First-principles data

According to HSE06, ZnBeTe2 (P3m1, trigonal) has a cell volume per atom of 25.6 A^3/atom. According to PBEsol, CuPt3CaBa (R3m, rhombohedral) has a density of states N(E) averaged over approximately EF ± 0.4 eV of 0.464 states/eV per atom, a Hill shear modulus of 44.88 GPa, a polycrystalline Young's modulus (Hill) of 119.3 GPa, an excess enthalpy over a mechanical mixture of R-3m Ca2Pt3Cu and R-3m Ba2Pt3Cu of 36.49 meV per atom, a Poisson's ratio (Voigt–Reuss–Hill average) of 0.329 and a vL (polycrystal) of 3.817 km/s. According to HSE06, Sn incorporated on the In sublattice (Sn_In) in InRhIrTi (I-4m2, tetragonal) (1 in 8) has a density of states N(E) averaged over approximately EF ± 0.4 eV of 0.255 states/eV per atom. According to HSE06, neutral interstitial Cu (Cu_i) in Ga5InAs5Sb (Pm, monoclinic) (24-atom cell) has a computed largest gap near EF of 0.344 eV and a computed energy of the lowest unoccupied state relative to the highest occupied state of 0.000 eV. At the RPA@PBEsol level, Ru7Ni (P-6m2, hexagonal) (remark: doubtful: it includes the strain energy of another functional's geometry) shows a formation energy from the elements of 0.06 eV atom⁻¹. According to r2SCAN+SOC, the AgPdZr(11-20) surface (P63/mmc, hexagonal) (9.4 Å film) has a work function Φ of 4.05 eV. According to BEEF-vdW, the Sn3Yb(111) surface (Pm-3m, cubic) (10.7 Å film) has a density of states N(E) averaged over approximately EF ± 0.2 eV of 0.423 states/eV per atom. At the mBEEF level, the RhIr4(10-11) surface (R-3m, rhombohedral) (7.0 Å film) shows a work function Φ of 5.37 eV.